First-principles data

The Ga_Si–O_Ni pair with O off-center in NiSi in Pnma (MnP type structure, 96-site supercell, 1.96 Å apart, on lattice sites 2.36 Å apart, sharing no host neighbours, O beside 2 Si) was studied in r2SCAN, where its minimum O-Si distance equals 1.75 Å and its O off-site displacement equals 1.08 Å.